Simulation summary

Within r2SCAN+rVV10//rev-vdW-DF2, solid Sn(S2CNEt2)2(Me)2 (molecular crystal, space group C2/c, Z = 6 in the primitive cell) (remark: the same calculation in rev-vdW-DF2 missed its lab check on differences between like compounds) is found to have an electronic sublimation energy (no vibrational corrections) of 148.6 kJ/mol and a ΔH_subl at T = 298 K of 145.0 kJ/mol.

Within r2SCAN-D4//rev-vdW-DF2, solid Ir(cod)(C5H6B) (C5H6B has SMILES B1C=CC=C[CH-]1) (molecular crystal, space group P21/c, 4 formula units per primitive cell, hypothetical packing copied from the Rh analogue, an ordered model of a disordered crystal) (remark: the same calculation in rev-vdW-DF2 missed its lab check on differences between like compounds) is found to have an electronic sublimation energy (no vibrational corrections) of 88.9 kJ/mol, a heat of sublimation at 298 K (approximated as static energy − 2RT) of 84.0 kJ/mol and a D4 contribution to ΔE_sub (static) of 65.9 kJ/mol.

Within rev-vdW-DF2, solid In(CH2tBu)2(acac) (CH2tBu has SMILES CC(C)(C)[CH2-]) (molecular crystal, space group P-1, Z = 2 in the primitive cell) (remark: this method missed its lab check on differences between like compounds; this functional's sublimation energies depend on the pseudopotentials) is found to have an electronic sublimation energy (no vibrational corrections) of 122.0 kJ/mol, a ΔH_subl at T = 298 K of 117.1 kJ/mol, a cohesive energy of the crystal relative to unrelaxed molecules of 132.7 kJ/mol and a ΔE_relax (isolated molecule, crystal geometry → optimized geometry) of -10.7 kJ/mol.

solid Hf(C13H21)(C7H7) (C13H21 has SMILES CC(C)(C)c1cc[c-](C(C)(C)C)c1, C7H7 has SMILES C1=CC=C[CH-]C=C1) (molecular solid in P21/c, primitive cell of 4 formula units, assumed to pack like the corresponding zirconium compound) was studied in r2SCAN-D4//rev-vdW-DF2 (remark: the same calculation in rev-vdW-DF2 missed its lab check on differences between like compounds), where its electronic sublimation energy (no vibrational corrections) equals 107.0 kJ/mol, its heat of sublimation at 298 K (approximated as static energy − 2RT) equals 102.0 kJ/mol and its D4 contribution to ΔE_sub (static) equals 72.8 kJ/mol.

the sublimation Mn2(C4H14NSi2)4(s) → Mn2(C4H14NSi2)4(g) (C4H14NSi2 has SMILES C[SiH](C)[N-][SiH](C)C) (P-1 molecular crystal with 1 formula unit in the primitive unit cell) was studied in r2SCAN-D4//rev-vdW-DF2 (remark: the same calculation in rev-vdW-DF2 missed its lab check on differences between like compounds; the crystal's bond lengths may be wrong, to judge by measurements), where its electronic sublimation energy (no vibrational corrections) equals 151.2 kJ/mol, its heat of sublimation at 298 K (approximated as static energy − 2RT) equals 146.3 kJ/mol and its D4 contribution to ΔE_sub (static) equals 112.7 kJ/mol.

Within PBE0-D4//rev-vdW-DF2, the sublimation 1/2 Cu2(C9H18N2)2(OtBu)2(s) → CuC13H27N2O(g) (C9H18N2 has SMILES CC(C)N1[C-]=[N+](C(C)C)CC1) (molecular crystal, space group P21/c, Z = 2 in the primitive cell) (remark: the same calculation in rev-vdW-DF2 missed its lab check on differences between like compounds) is found to have an electronic sublimation energy (no vibrational corrections) of 128.7 kJ/mol and a heat of sublimation at 298 K (approximated as static energy − 2RT) of 123.7 kJ/mol.

Within PBE0-D4//rev-vdW-DF2, the sublimation 1/2 Ga2(C7H10NO)2(Me)4(s) → GaC9H16NO(g) (C7H10NO has SMILES [O-]N=C1CC2CCC1C2) (molecular crystal, space group C2/c, Z = 2 in the primitive cell) (remark: the same calculation in rev-vdW-DF2 missed its lab check on differences between like compounds) is found to have an electronic sublimation energy (no vibrational corrections) of 173.2 kJ/mol and a heat of sublimation at 298 K (approximated as static energy − 2RT) of 168.2 kJ/mol.

Within PBE0-D4//rev-vdW-DF2, the sublimation 1/3 Al3(NMe2)3H6(s) → AlC2H8N(g) (molecular crystal, space group P21/c, Z = 4 in the primitive cell) (remark: the same calculation in rev-vdW-DF2 missed its lab check on differences between like compounds) is found to have an electronic sublimation energy (no vibrational corrections) of 161.6 kJ/mol and a ΔH_subl at T = 298 K of 154.8 kJ/mol.